The (110) surface of face-centered cubic Ti (8.6 Å film) was studied in MEAM (force field), where its E_surf equals 2.59 J m⁻². When Ti (phase not stated) is measured, the mean surface energy is 1.7 J/m² (high temperature, printed temperature unit doubtful).

The (11-20) surface of BeGeAs2 (R3m) (9.7 Å film) was studied in RPBE, where its CBM depth below vacuum equals 4.71 eV.

The (010) surface of TiO2 (Pnma) (7.5 Å film) was studied in DFT-PBE (remark: doubtful: it includes the strain energy of another functional's geometry), where its E_surf equals 0.34 J m⁻². In the lab, TiO2 (rutile, P42/mnm) shows a mean surface energy of 2.2 J/m² (surface enthalpy).

Within DFT (LDA), a neutral Al antisite on the Ga site (Al_Ga) (site 1 of 3) in AlGa3O6 (R3) (40-atom cell, from the pure elements) (remark: doubtful: it includes the strain energy of another functional's geometry) is found to have a defect formation enthalpy ΔHf of -2.82 eV.

Within DFT-PBE, the (111) surface of alpha-Sn (Fd-3m) (11.5 Å film, hydrogen-capped) (remark: doubtful) is found to have an average DOS within approximately ±0.2 eV of the Fermi level of 0.028 states/eV per atom.

The (11-20) surface of MgZnPI (P3m1) (8.5 Å film) was studied in optB88-vdW, where its CBM depth below vacuum equals 3.90 eV.

HgMgSeTe (R3m) was studied in DFT-HSE06, where its calculated band gap equals 0.49 eV.

Within DFT-PBEsol, the (11-20) surface of Sn2CuAu (P-3m1) (4.3 Å film) is found to have an E_vac − EF of 4.46 eV.